Calculated properties

Crystal, Space group, Case, Method, Result, measured
Nd12NaTe14, Pmma, NM calculation, r2SCAN+rVV10, crystallographic density Dx 6.58 g/cm³; density of states at the Fermi level 0.466 per eV per atom, -
SnBa3Si3Se, Pnma, -, r2SCAN+rVV10, crystallographic density Dx 4.46 g/cm³; formation energy with respect to competing phases 51 meV atom⁻¹; cohesive energy (E_coh) 4.36 eV atom⁻¹, -
Hf3ScPb2N3, Pmm2, -, DFT-r2SCAN, crystallographic density Dx 11.37 g/cm³; cohesive energy (E_coh) 6.05 eV atom⁻¹; density of states at the Fermi level 0.391 per eV per atom, -
calcite-type strontium carbonate, R-3c, -, DFT-r2SCAN, crystallographic density Dx 3.40 g/cm³; formation energy with respect to competing phases 53 meV atom⁻¹; cohesive energy (E_coh) 6.00 eV atom⁻¹, "SrCO3 (strontianite, Pnma): density 3.7 g/cm³ (298 K)"
AuSbF6, P-1, -, r2SCAN+rVV10, crystallographic density Dx 6.03 g/cm³; formation energy with respect to competing phases 60 meV atom⁻¹; cohesive energy (E_coh) 3.47 eV atom⁻¹, -
alluaudite-type NaCdIn2P3O12, -, -, r2SCAN+rVV10, crystallographic density Dx 4.49 g/cm³; formation energy with respect to competing phases -10 meV atom⁻¹; cohesive energy (E_coh) 5.06 eV atom⁻¹, -
Cr2B9P13, Amm2, -, DFT-r2SCAN, crystallographic density Dx 3.38 g/cm³; formation energy with respect to competing phases 77 meV atom⁻¹; cohesive energy (E_coh) 4.84 eV atom⁻¹, -
Bi4Ag3CaBa8O24, Pm-3m, -, r2SCAN+rVV10, crystallographic density Dx 7.42 g/cm³; formation energy with respect to competing phases 58 meV atom⁻¹; cohesive energy (E_coh) 4.58 eV atom⁻¹; density of states at the Fermi level 0.24 per eV per atom, -